DFT results

crystal; space group; case; method; net spin on all the N atoms [electrons]; net spin on all the Si atoms [electrons]; net spin on all the Zn atoms [electrons]
β-Si3N4; P63/m; Zn on Si's site, charge -1, spin 1/2, about Cs symmetry; PBEsol on HSE06 geometries; 0.96; 0.02; 0.02